DFT results

As measured, GaAs (F-43m) has a band gap of 1.43 eV (zincblende). Calculations on zinc-blende gallium monoarsenide (#216) with GW (G0W0@PBE) yield a calculated minimum direct band gap of 0.619 eV.
Calculations on ordered K0.5Rb0.5AuO2 (#38) with DFT-r2SCAN yield a calculated minimum direct band gap of 2.195 eV.